Calculated properties

| Compound | Space group | Case | Functional | Remark | Result | experiment |
|---|---|---|---|---|---|---|
| ZnTa2O6 | P42/mnm | +1% biaxial strain in the (100) plane | DFT-PBEsol | - | threshold energy for strong absorption (10 per micrometer) 3.436 eV; reflectance at 589 nm 19.62 %; real part of the complex refractive index at 589 nm 2.591; absorption index k at 589 nm 0.000; real part of the complex refractive index at 193 nm 1.599; absorption index k at 193 nm 1.262 | - |
| Y2ScAlO6 | R-3 | - | MN15-L | - | threshold energy for strong absorption (10 per micrometer) 6.235 eV; reflectance at 589 nm 11.31 %; real part of the complex refractive index at 589 nm 2.013; absorption index k at 589 nm 0.000; real part of the complex refractive index at 193 nm 3.004; absorption index k at 193 nm 0.336 | - |
| Ba2Sc2O5 | P21/c | - | DFT-r2SCAN | - | threshold energy for strong absorption (10 per micrometer) 5.343 eV; reflectance at 589 nm 8.709 %; real part of the complex refractive index at 589 nm 1.837; absorption index k at 589 nm 0.000; real part of the complex refractive index at 193 nm 2.426; absorption index k at 193 nm 0.854 | - |
| Al6PAs5 | R3 | - | DFT-PBEsol | - | threshold energy for strong absorption (10 per micrometer) 2.775 eV; reflectance at 589 nm 33.08 %; real part of the complex refractive index at 589 nm 3.707; absorption index k at 589 nm 0.031; real part of the complex refractive index at 193 nm 1.167; absorption index k at 193 nm 2.585 | - |
| Rb2GeBr3Cl2I | Cm | Cm order with 50% unlike pairs | DFT-r2SCAN | - | threshold energy for strong absorption (10 per micrometer) 5.184 eV; reflectance at 589 nm 12.07 %; real part of the complex refractive index at 589 nm 2.005; absorption index k at 589 nm 0.301; real part of the complex refractive index at 193 nm 2.101; absorption index k at 193 nm 0.713 | - |
| CuAu-ordered CuInS2 | P-4m2 | - | rMS-RPBEl | - | threshold energy for strong absorption (10 per micrometer) 1.700 eV; reflectance at 589 nm 24.93 %; real part of the complex refractive index at 589 nm 2.750; absorption index k at 589 nm 0.768; real part of the complex refractive index at 193 nm 1.891; absorption index k at 193 nm 1.674 | CuInS2 (chalcopyrite, I-42d): refractive index = 2.6 |
| Mg3Al2P4 | C2/c | at 6 GPa | optB86b-vdW | - | threshold energy for strong absorption (10 per micrometer) 2.694 eV; reflectance at 589 nm 33.43 %; real part of the complex refractive index at 589 nm 3.740; absorption index k at 589 nm 0.064; real part of the complex refractive index at 193 nm 1.272; absorption index k at 193 nm 2.848 | - |
| high-pressure clinoenstatite (MgSiO3) | C2/c | -1% biaxial strain in the (100) plane | mBEEF | - | threshold energy for strong absorption (10 per micrometer) 7.650 eV; reflectance at 589 nm 5.866 %; real part of the complex refractive index at 589 nm 1.639; absorption index k at 589 nm 0.000; real part of the complex refractive index at 193 nm 1.827; absorption index k at 193 nm 0.017 | unstrained MgSiO3 (clinoenstatite): refractive index = 1.654 (at 589 nm, single listed index) |
| filled β-cristobalite-type CsTaN2 | Fd-3m | - | TASK | - | threshold energy for strong absorption (10 per micrometer) 3.145 eV; reflectance at 589 nm 16.79 %; real part of the complex refractive index at 589 nm 2.388; absorption index k at 589 nm 0.000; real part of the complex refractive index at 193 nm 1.665; absorption index k at 193 nm 0.567 | - |
| Sr3GeO | Pnma | under 2 GPa | DFT-PBEsol | doubtful | threshold energy for strong absorption (10 per micrometer) 0.638 eV | - |
| Li2CuPS4 | I-42m | - | DFT-PBEsol | - | threshold energy for strong absorption (10 per micrometer) 2.129 eV; reflectance at 589 nm 29.89 %; real part of the complex refractive index at 589 nm 3.358; absorption index k at 589 nm 0.406; real part of the complex refractive index at 193 nm 2.163; absorption index k at 193 nm 1.345 | - |
| K2HfHF5 | Amm2 | under 16 GPa | B3PW91 | - | threshold energy for strong absorption (10 per micrometer) 7.677 eV; reflectance at 589 nm 5.494 %; real part of the complex refractive index at 589 nm 1.612; absorption index k at 589 nm 0.000; real part of the complex refractive index at 193 nm 1.768; absorption index k at 193 nm 0.000 | - |
| Bi3SbSe2Te4 | Pm | - | rev-vdW-DF2 | - | threshold energy for strong absorption (10 per micrometer) 1.052 eV; reflectance at 589 nm 70.25 %; real part of the complex refractive index at 589 nm 5.254; real part of the complex refractive index at 193 nm 1.521; absorption index k at 193 nm 0.994 | - |
| HfPt2Se6 | C2/m | - | rev-vdW-DF2 | - | threshold energy for strong absorption (10 per micrometer) 1.020 eV; reflectance at 589 nm 45.27 %; real part of the complex refractive index at 589 nm 4.042; real part of the complex refractive index at 193 nm 1.957; absorption index k at 193 nm 1.871 | - |
| SrCuSeF | P4/nmm | +1.5% biaxial strain in the (001) plane, other dimensions held | DFT-PBEsol | - | threshold energy for strong absorption (10 per micrometer) 2.427 eV; reflectance at 589 nm 24.56 %; real part of the complex refractive index at 589 nm 2.928; absorption index k at 589 nm 0.309; real part of the complex refractive index at 193 nm 1.956; absorption index k at 193 nm 2.126 | - |
| RbIBr6 | R-3m | constrained to the RbICl6 lattice | DFT-r2SCAN | - | threshold energy for strong absorption (10 per micrometer) 1.015 eV; reflectance at 589 nm 48.68 %; real part of the complex refractive index at 589 nm 2.226; absorption index k at 589 nm 2.635; real part of the complex refractive index at 193 nm 1.494; absorption index k at 193 nm 0.061 | - |
| BiSeBr | P3m1 | - | r2SCAN+rVV10 | - | threshold energy for strong absorption (10 per micrometer) 2.550 eV; reflectance at 589 nm 31.86 %; real part of the complex refractive index at 589 nm 3.582; absorption index k at 589 nm 0.183; real part of the complex refractive index at 193 nm 0.644; absorption index k at 193 nm 1.689 | - |
| BaSrSb2O6 | Cm | - | MS1 | - | threshold energy for strong absorption (10 per micrometer) 1.845 eV; reflectance at 589 nm 37.16 %; real part of the complex refractive index at 589 nm 3.079; absorption index k at 589 nm 1.720; real part of the complex refractive index at 193 nm 2.180; absorption index k at 193 nm 0.999 | - |
| GeSe2 | P41212 | applied [100]–[001] shear of +4.5% | DFT-PBEsol | - | threshold energy for strong absorption (10 per micrometer) 1.645 eV; reflectance at 589 nm 40.86 %; real part of the complex refractive index at 589 nm 3.768; absorption index k at 589 nm 1.659; real part of the complex refractive index at 193 nm 1.816; absorption index k at 193 nm 2.008 | unstrained GeSe2 (phase not stated): refractive index = 2.83 (at 589 nm, middle principal value) |
| tetragonal SrSnO3 | I4/mcm | at 6 GPa | mBJ | - | threshold energy for strong absorption (10 per micrometer) 5.584 eV; reflectance at 589 nm 8.562 %; real part of the complex refractive index at 589 nm 1.827; absorption index k at 589 nm 0.000; real part of the complex refractive index at 193 nm 2.055; absorption index k at 193 nm 0.203 | - |
| Ruddlesden-Popper Ba2ZrO4 | - | uniaxial [001] strain of +3%, laterally clamped | WC | - | threshold energy for strong absorption (10 per micrometer) 4.103 eV; reflectance at 589 nm 14.84 %; real part of the complex refractive index at 589 nm 2.253; absorption index k at 589 nm 0.000; real part of the complex refractive index at 193 nm 2.162; absorption index k at 193 nm 1.035 | - |
| Li2YAsO4 | P2/m | - | DFT-r2SCAN | - | threshold energy for strong absorption (10 per micrometer) 3.922 eV; reflectance at 589 nm 17.75 %; real part of the complex refractive index at 589 nm 2.456; absorption index k at 589 nm 0.000; real part of the complex refractive index at 193 nm 2.247; absorption index k at 193 nm 1.333 | - |
| MgC2 | P42/mnm | -0.8% (001) biaxial strain | DD-RSH-CAM | - | threshold energy for strong absorption (10 per micrometer) 6.379 eV; reflectance at 589 nm 10.74 %; real part of the complex refractive index at 589 nm 1.975; absorption index k at 589 nm 0.000; real part of the complex refractive index at 193 nm 2.761; absorption index k at 193 nm 0.158 | - |
| ordered Al0.75Ga0.25O | C2 | +1% (001) biaxial strain | DFT-HSE06 | - | threshold energy for strong absorption (10 per micrometer) 3.759 eV; reflectance at 589 nm 11.02 %; real part of the complex refractive index at 589 nm 1.994; absorption index k at 589 nm 0.000; real part of the complex refractive index at 193 nm 1.780; absorption index k at 193 nm 0.643 | - |